Computed values

According to WC, tetragonal AgCo₂Y (P4/mmm, #123) (lattice fixed to that of ScCo₂Ag) has a magnetic moment of 0.40 μB/atom. At the optB86b-vdW level, Sb2AlP2As (P-3m1) shows a formation energy per atom of -0.03 eV atom⁻¹. At the SevenNet-l3i5 (machine-learned potential) level, monoclinic HNa₂PS₄ (Cm, #8) (remark: doubtful: it relaxed to a cell whose proportions differ from the given one's by over 8%) shows an average volume per atom of 24.0 Å³/atom. At the PET-OMat-S (machine-learned potential) level, cubic CaGaLaPd (F4̄3m, #216) shows a Hill shear modulus of 12.76 GPa, a VRH-averaged elastic modulus E of 35.41 GPa, a c11 of 59.96 GPa, a c12 of 48.56 GPa, a c44 of 21.71 GPa and a VRH Poisson's ratio of 0.387. According to r2SCAN+rVV10, orthorhombic IrSi₂ (Pnnm, #58) has an average volume per atom of 15.5 Å³/atom. According to DFT (r2SCAN), trigonal O₆PtSrW (P312, #149) has an average volume per atom of 14.1 Å³/atom. According to rev-vdW-DF2, NaHfZrN3 (C2/m) (remark: doubtful) has a hole conductivity effective mass (directional harmonic mean) of 0.481 mₑ. At the SevenNet-l3i5 (machine-learned potential) level, monoclinic CoGa₂Rh₃ (P2/m, #10) shows an average volume per atom of 13.6 Å³/atom. According to r2SCAN+D3(BJ), orthorhombic N₃Ti₄ (Cmmm, #65) has an electronic DOS in a window of about ±0.2 eV centered on the Fermi energy of 0.495 states/eV per atom. At the DFT (r2SCAN) level, triclinic InPS₃Se (P1, #1) (uniaxially strained by -3% along [001]) shows a longest S bond length in the first coordination shell of 2.051 angstrom and an average transverse strain of 0.940 %. According to PET-OMat-S (machine-learned potential), monoclinic ordered Sn₀.₂₅Si₀.₇₅ (C2/m, #12) has an average volume per atom of 23.8 Å³/atom. At the SevenNet-l3i5 (machine-learned potential) level, Rh3AgGa2 (P2/m) shows a formation energy per atom of -0.41 eV atom⁻¹. According to DFT (r2SCAN), InGa4N5 (Imm2) has a v_t (polycrystal) of 3.890 km/s and a Debye temperature (elastic) of 560.4 K. According to DFT (PBEsol), Mg2PbSnSe4 (P2/m) (remark: without LO-TO splitting) has a highest-frequency Γ mode without LO–TO splitting of 224 cm^-1. At the revM06 level, trigonal KRhTe₂ (P3̄m1, #164) shows an average volume per atom of 27.8 Å³/atom. According to DFT-LDA, rhombohedral cadmium carbodiimide (CdCN₂) (R3̄m, #166) (+2.4% shear deformation between [112̄0] and [11̄00]) has an E_strained − E_unstrained of 0.713 meV per atom and a stress in shear of 0.761 GPa.